Calculations on the (1 0 0) face of NbTi [No. 65] (4.8 Å slab) with PBEsol yield a density of states within about 0.2 eV of the Fermi level of 1.488 states/eV per atom.